Calculated properties

MACE-MPA-0 (machine-learned potential) run on Fe4Ni (C2/m) finished: minimum optical phonon frequency ω_min at the Γ point (imaginary modes negative) = 112.2 cm^-1